4H-SiC, Nb_Si, 4H polytype, quasicubic silicon site, +1 charge state
functional: PBEsol (partly with r2SCAN force constants) + T-matrix
remark: not checked against measurements; the defect's scattering is probably a little low; a charged defect's resonance can depend on the cell's size; from a small supercell, whose images affect the defect strongly
lowest resonance frequency of phonon scattering from scattering phase shifts, sharp and broad resonances alike: 4.4 THz